With DD-PBE0, we obtain for a-InGaZnO (In:Ga:Zn = 2:1:1) with one O atom replaced by Cl (averaged over sites) (remark: a learned potential made the glass; not checked against measurements; the sites that gave a value needn't be typical) a Fermi level, counted upwards from the conduction band minimum, at which the ion takes two electrons and parts into a neutral O vacancy and a distant ion (charge +1) of 0.01 eV.
Calculations on an O atom (bonded to 1 In and 2 Ga; to 1 In and 3 Ga without the defect; 2.46 Å from the defect) at an O vacancy (charge +2; the missing O was bonded to 1 In and 2 Ga; nearest metals Ga at 2.5 Å, In at 2.7 Å, In at 3.4 Å, Ga at 3.6 Å and Ga at 3.7 Å) in amorphous indium gallium oxide with an atomic In:Ga ratio of 1:5 with r²SCAN (remark: not checked against measurements; a learned potential made the glass; includes a lasting rearrangement of the glass; without the cell's charged background, about 0.2 eV higher per unit of positive charge; with the core hole its sign may differ) yield an initial-state O 1s binding-energy shift (relative to its element's mean in the defect-free film) of 0.63 eV and an initial-state O 1s binding-energy shift (relative to the same atom without the defect) of 0.40 eV.
With r2SCAN+rVV10, we obtain for the etch step *GaCl + *N + HF(g) + HF(g) → *GaCl-F + *N-H + HF(g), where F is shared with Ga and Ga (HF splitting its H-F bond over GaCl and N, with a second HF as the proton's relay) on GaN(0001) with 0.75 ML Cl (relative to top-layer Ga) (at one NGa₄ unit with initial-state N–Ga distances of 1.93, 1.94, 1.95 and 1.98 Å, lateral cell area 1.05 nm²) (remark: not checked against measurements; a better way to the gas may need less; other bonds change too; the polar slab has an unscreened field; the product isn't quite the equation's) a desorption energy of the gaseous product of 0.21 eV.
Calculations on an O atom (bonded to 1 In and 2 Ga; 3.70 Å from the defect) at an O vacancy (charge +2; the missing O was bonded to 2 In and 1 Ga; nearest metals Ga at 2.1 Å, In at 2.3 Å, In at 3.2 Å, In at 3.2 Å and Zn at 4.0 Å) in InGaZnO4 in a low-density amorphous state at 4.75 g/cm³ with r²SCAN (remark: such values missed their lab check; a learned potential made the glass; includes a lasting rearrangement of the glass) yield a quadrupole coupling C_Q of ¹⁷O of 3.22 MHz and a field-gradient asymmetry η of 0.32.
With ωB97M-V/SMD//B3LYP-D4, we obtain for the aqueous cleavage of the Si-O bond of Si(OH)3-OB(OH)3⁻ (a cluster model of borosilicate glass) by two HF (explicit solvation by 3 extra waters, 1 molar etchant in preassociated form, associative channel) (remark: this method missed its lab check) a Gibbs energy barrier at 25 °C (largest rise from the reactants or any minimum reached first) of 56.5 kJ/mol and a log10 of the Eyring rate per bond in s⁻¹ (25 °C, 1 mol/L of preassociated etchant) of 2.9.
Calculations on a complex of substitutional aluminum on the magnesium site and substitutional nitrogen on the oxygen site in magnesium oxide (Fm-3m, No. 225) (charge +1, spin 1/2, about C2v symmetry, nucleus: Mg with 5 O at 2.10 to 2.11 Å and 1 N at 2.24 Å, 2.24 Å from the atom with the most spin) with DD-PBE0 on HSE06 geometries (remark: the isotropic part lacks core polarization) yield an isotropic ²⁵Mg hyperfine coupling a of 2.27 MHz and an axial ²⁵Mg hyperfine coupling b (A∥ = a + 2b) of -0.17 MHz.
Calculations on the reaction O-H* + SiMeCl3 → O-SiMeCl2* + HCl (first ligand exchange) on hydroxylated α-Al2O3(0001) surface with 15.3 nm⁻² of bridging OH (1.37 nm² surface cell) with transition-state theory on r2SCAN+rVV10 (remark: this method missed its lab check on barriers) yield a log10 of the rate constant of crossing the barrier in s⁻¹ (from the adsorbed state, 300 °C) of 3.0 and a log10 of the rate constant of crossing the barrier in s⁻¹ (from the adsorbed state, 400 °C) of 4.4.
Calculations on an O atom (bonded to 1 In, 1 Ga and 2 Zn; 3.07 Å from the defect) at an O vacancy holding one H (charge -1; as H on metal; the missing O was bonded to 1 Ga and 2 Zn; nearest metals Ga at 1.8 Å, Zn at 1.9 Å, Zn at 2.5 Å, Ga at 2.9 Å and Zn at 3.4 Å) in amorphous In-Ga-Zn-O (In:Ga:Zn = 1:3:6) with HSE06 on r2SCAN geometries (remark: such values missed their lab check; a learned potential made the glass; it may ionize in a larger cell; metals trap two of the electrons, and in HSE06 such forms are almost never as stable as charge +1) yield a quadrupole coupling C_Q of ¹⁷O of -1.79 MHz.
With HSE06, we obtain for an O atom (bonded to 2 Si at 1.61 to 1.62 Å with an angle of 138°; 3.1 Å from the defect's centre; 2.3 Å into the amorphous SiO2 from the interface) at an O vacancy with added F (charge +1; 0.5 Å into the amorphous SiO2 from the interface) in a stack of amorphous SiO2 on an amorphous InGaZnO4 substrate (structural model 2) (remark: one small model of the interface; includes a wider rearrangement of the stack) an intrinsic-atomic-orbital (IAO) charge of O (ground state) of -0.92 e.
Calculations on substitutional gold on the zinc site in zincblende zinc selenide (F-43m, No. 216) (spin magnetic moments of 1 and 0 μB in charge states 0 and -1, respectively) with DD-r2SCAN yield a mass-weighted displacement ΔQ between the charge states (0/-1) of 3.54 amu^½ Å and a largest displacement of an atom between the charge states (0/-1) of 0.14 Å.
With r²SCAN, we obtain for 3C-SiC (F-43m) containing 3.0×10²¹ cm⁻³ of substitutional Mg_C (6.25% of the C sublattice) (periodically repeated neutral impurity with 3m point symmetry, at the pure host's r2SCAN lattice constants, SOC not included) (remark: not checked against measurements; another form is close in energy, and other methods may prefer it) a band velocity relative to the undoped band's (corrected for the array's band folding, valence band, at the level that one hole per dopant would reach) of 0.99, a spectral weight kept by the unfolded band (valence band, at the level that one hole per dopant would reach) of 56 %, a share of the band on Mg (valence band, at the level that one hole per dopant would reach) of 0.4 % and a share of the band on the replaced atom before doping (valence band, at the level that one hole per dopant would reach) of 4.5 %.
Calculations on one impact of a neutral 50 eV Ar atom on H/Si(100)-(2×1) (two H per dimer, one on each atom) (incident at 75° from the normal, on a line that passes 1.98 Å from H 1.4 Å above the top and 1.01 Å from H 1.4 Å above the top, slab at 0 K) with PBEsol on r2SCAN geometries (remark: not checked against measurements; a longer run might end differently; one trajectory, not a mean) yield a lasting energy change (of the relaxed slab and whatever left it, at rest, over the untouched slab and the free projectile) of 2.50 eV.